Computed values

formula; symmetry; system; functional; result
tetragonal CsCu4S3; P4/mmm; r2SCAN-relaxed structure; DFT (PBEsol); "product ρλ of resistivity and mean free path (constant mean free path, along a) 21.4 ×10⁻¹⁶ Ω m²; product ρλ of resistivity and mean free path (constant mean free path, along c) 148 ×10⁻¹⁶ Ω m²; product ρλ of resistivity and mean free path (constant mean free path, from the conductivity's mean over directions) 29.9 ×10⁻¹⁶ Ω m²"
orthorhombic ScPtP; Pnma; after r2SCAN structural relaxation, unit cell with b < a < c; DFT (PBEsol); "product ρλ of resistivity and mean free path (constant mean free path, along a) 173 ×10⁻¹⁶ Ω m²; product ρλ of resistivity and mean free path (constant mean free path, along b) 123 ×10⁻¹⁶ Ω m²; product ρλ of resistivity and mean free path (constant mean free path, along c) 156 ×10⁻¹⁶ Ω m²; product ρλ of resistivity and mean free path (constant mean free path, from the conductivity's mean over directions) 148 ×10⁻¹⁶ Ω m²"